{"compound": "hexagonal LaY", "space_group": "P-6m2", "method": "SevenNet-0 (machine-learned potential)", "bulk modulus [GPa]": 31}
{"compound": "orthorhombic Fe3Co2Pd", "space_group": "Cmmm", "method": "EAM (force field)", "remark": "doubtful: it relaxed to a cell whose proportions differ from the given one's by over 8%", "bulk modulus [GPa]": 184}
{"compound": "orthorhombic Ti2V4TaNbSi8", "space_group": "Amm2", "method": "PET-MAD-S 1.6 (machine-learned potential)", "remark": "doubtful: it relaxed to a cell whose proportions differ from the given one's by over 8%", "bulk modulus [GPa]": 157}
{"compound": "monoclinic Mg6SbAs3", "space_group": "Cm", "method": "PET-MAD-S 1.6 (machine-learned potential)", "bulk modulus [GPa]": 48}
{"compound": "orthorhombic W2GeSi3", "space_group": "Amm2", "method": "PET-OMat-S (machine-learned potential)", "bulk modulus [GPa]": 202}
{"compound": "monoclinic ZrVNi4", "space_group": "C2/m", "method": "PET-OMat-S (machine-learned potential)", "bulk modulus [GPa]": 163}
{"compound": "monoclinic Ga2Al3As5", "space_group": "Cm", "method": "PET-OMat-S (machine-learned potential)", "bulk modulus [GPa]": 64}
{"compound": "rock-salt PbSe", "space_group": "Fm-3m", "method": "DFT-PBEsol", "bulk modulus [GPa]": 51, "experimental value": "bulk modulus 54 GPa (cubic, from single-crystal elastic constants)"}